Crystal	Space group	Method	Hole mass in the heaviest direction [mₑ]	Holes' distance to the next band at their edge [eV]	Holes' least distance to the next band, among the states near their edge [eV]	Distance from the holes' edge to the other spin's [eV]
Tl2Ge2O7	P2_1/c, no. 14	DFT-r2SCAN	6.61	0.27	0.08	0.00